Computed values

r²SCAN predicts that RbIn2TlSe4 [P-6m2] (-2% biaxial strain in the (10-10) plane) has a lattice parameter c of 15.32 Å, a density ρ of 6.334 g/cm^3, an average nearest-neighbor distance ⟨dNN⟩ of 2.897 Å, a shortest Se nearest-neighbour distance of 2.758 Å, a first-shell Se bond distance (max.) of 2.830 Å and a strain perpendicular to the (10-10) plane of 1.777 %.
r²SCAN gives famatinite (Cu3SbS4) (+2.4% biaxial strain in the (100) plane) a lattice parameter c of 10.99 Å, a density ρ of 4.645 g/cm^3, an average nearest-neighbor distance ⟨dNN⟩ of 2.319 Å, a shortest Sb nearest-neighbour distance of 2.452 Å, a first-shell Sb bond distance (max.) of 2.452 Å and a strain perpendicular to the (100) plane of -3.016 %. In experiments on unstrained Cu3SbS4 (famatinite, I-42m), a = 5.38, c = 10.76 Å and the density is 4.687 g/cm³ (299 K, X-ray density).